{"compound": "B-doped W Σ7(123) grain boundary (interstitial site 1)", "method": "r²SCAN", "E_seg per defect [eV]": -3.48, "grain boundary energy [J m⁻²]": -0.432, "grain-boundary free volume [Å]": 0.503}
{"compound": "Cu Σ11(332) GB (configuration 2) with interstitial O at site 1", "method": "PET-MAD (a learned potential)", "E_seg per defect [eV]": -0.991, "grain boundary energy [J m⁻²]": 0.332, "grain-boundary free volume [Å]": 0.329}
{"compound": "Σ5(310) molybdenum grain boundary with co-segregated oxygen at interstitial position 1, carbon at interstitial position 2 and sulfur at the tight substitutional position", "method": "r²SCAN", "E_seg per defect [eV]": -1.43, "grain-boundary free volume [Å]": 1.56, "specific resistance γR [fΩ m²]": 1.569}
{"compound": "Σ13(510) tungsten grain boundary with Si substituted at the spacious site and one B atom in interstitial void 1", "method": "PET-MAD (a learned potential, grain ang: 18, relaxed ang: 12)", "E_seg per defect [eV]": -1.64, "grain-boundary free volume [Å]": 1.03}
{"compound": "a Σ5(310) grain boundary in Cu with its roomy atom taken out, in a 2-fold cell", "method": "PET-MAD (a learned potential)", "E_seg per defect [eV]": 0.102, "grain-boundary free volume [Å]": 0.610}
{"compound": "(10-11) grain boundary in ruthenium where C occupies void 1 and S replaces the host atom at the compressed site", "method": "PET-MAD (a learned potential)", "E_seg per defect [eV]": -0.233, "grain boundary energy [J m⁻²]": -0.169, "grain-boundary free volume [Å]": 1.32}
{"compound": "a Σ11(113) grain boundary in Mo with S in hole 1", "method": "PET-MAD (a learned potential)", "E_seg per defect [eV]": -2.49, "grain-boundary free volume [Å]": 0.546}
{"compound": "Ru (10-13) grain boundary (structure 2) with S at interstitial site 1", "method": "PET-MAD (a learned potential)", "E_seg per defect [eV]": 0.182, "grain-boundary free volume [Å]": 0.652}
{"compound": "H-doped W Σ7(123) grain boundary (interstitial site 1)", "method": "LDA (VASP, on a learned potential's structure)", "E_seg per defect [eV]": -1.01}
{"compound": "ruthenium (31-40) grain boundary in its second configuration with the tight site vacant", "method": "PET-MAD (a learned potential)", "E_seg per defect [eV]": -0.385, "grain boundary energy [J m⁻²]": 2.44, "grain-boundary free volume [Å]": 0.426}
{"compound": "Ru grain boundary on (11-24) with interstitial hole 3 occupied by C", "method": "r²SCAN", "E_seg per defect [eV]": -0.399, "grain boundary energy [J m⁻²]": 1.74, "grain-boundary free volume [Å]": 0.546, "specific resistance γR [fΩ m²]": 0.6552}
{"compound": "Cu Σ7(123) GB with S substituted at the loose site", "method": "PET-MAD (a learned potential)", "E_seg per defect [eV]": -0.349, "grain-boundary free volume [Å]": 0.914}
{"compound": "Ru grain boundary on (11-23) with interstitial hole 1 occupied by Cl", "method": "PET-MAD (a learned potential)", "E_seg per defect [eV]": -0.994, "grain boundary energy [J m⁻²]": 1.05, "grain-boundary free volume [Å]": 0.756}
{"compound": "Σ3(112) grain boundary in Cu with C at interstitial sites 1 and 2", "method": "LDA (Quantum ESPRESSO, on a learned potential's structure)", "E_seg per defect [eV]": -0.303, "grain boundary energy [J m⁻²]": 0.0943}
{"compound": "O-doped Ru (10-11) GB (substitutional, loose + tight sites)", "method": "PET-MAD (a learned potential)", "E_seg per defect [eV]": -1.67, "grain boundary energy [J m⁻²]": -3.66, "grain-boundary free volume [Å]": 1.17}
{"compound": "Σ5(310) grain boundary in W with substitutional S at the loose site", "method": "PET-MAD (a learned potential)", "E_seg per defect [eV]": -2.92, "grain-boundary free volume [Å]": 1.05}
{"compound": "Mo Σ3(111) GB + C_i (site 1, 2× cell)", "method": "PET-MAD (a learned potential)", "E_seg per defect [eV]": -1.62, "grain boundary energy [J m⁻²]": 1.05, "grain-boundary free volume [Å]": 0.297}
{"compound": "Σ3(112) GB in Mo with a vacancy at its large-volume site, in a 2× supercell", "method": "LDA (VASP, on a learned potential's structure)", "E_seg per defect [eV]": -0.336}
{"compound": "a Σ5(310) grain boundary in Rh with B in hole 1", "method": "r²SCAN", "E_seg per defect [eV]": -1.14, "grain boundary energy [J m⁻²]": 0.688, "grain-boundary free volume [Å]": 0.504}
{"compound": "Σ11(113) grain boundary in iridium with chlorine replacing the host atom at the most spacious site", "method": "PET-MAD (a learned potential)", "E_seg per defect [eV]": -2.08, "grain boundary energy [J m⁻²]": -2.25, "grain-boundary free volume [Å]": 2.89}
{"compound": "Ru (11-22) grain boundary with interstitial C at site 1 and substitutional O at the loose site", "method": "PET-MAD (a learned potential)", "E_seg per defect [eV]": -0.438, "grain-boundary free volume [Å]": 0.748}
{"compound": "Σ9(114) grain boundary in Mo with S at interstitial site 1, C at interstitial site 3 and S at the tight substitutional site", "method": "r²SCAN", "E_seg per defect [eV]": -2.16, "grain-boundary free volume [Å]": 1.57, "specific resistance γR [fΩ m²]": 1.704}
{"compound": "Σ11(113) grain boundary in rhodium with sulfur replacing the host atom at the most spacious site", "method": "PET-MAD (a learned potential)", "E_seg per defect [eV]": -1.07, "grain boundary energy [J m⁻²]": -0.997, "grain-boundary free volume [Å]": 1.19}
{"compound": "a Σ3(111) grain boundary in Ir with H in hole 1", "method": "r²SCAN", "E_seg per defect [eV]": -0.461, "grain boundary energy [J m⁻²]": -0.98, "grain-boundary free volume [Å]": 0.545}
{"compound": "Σ11(113) grain boundary in rhodium with fluorine both occupying interstice 1 and replacing the host atom at the large-volume site", "method": "r2SCAN (our DFT code, relaxing)", "E_seg per defect [eV]": -2.36, "grain boundary energy [J m⁻²]": -5.81, "grain-boundary free volume [Å]": 1.91, "specific resistance γR [fΩ m²]": 1.498}
{"compound": "Σ13(510) tungsten grain boundary with S substituted at the spacious site and one H atom in interstitial void 2", "method": "PET-MAD (a learned potential)", "E_seg per defect [eV]": -1.14, "grain-boundary free volume [Å]": 1.25}
{"compound": "Σ5(210) boundary in Co with co-segregated H (interstitial position 3) and P (open substitutional position)", "method": "PET-OMATPES (a learned potential)", "E_seg per defect [eV]": -1.07, "grain boundary energy [J m⁻²]": -0.99, "grain-boundary free volume [Å]": 0.821}